crystal & space group & functional & heat of formation [eV/atom] \\
\hline
rhombohedral ordered AlP0.5As0.5 & R3m & GGA-PBEsol & -0.50 \\
tetragonal KBiNb2O6 & I-42m & SevenNet-0 (machine-learned potential) & -2.09 \\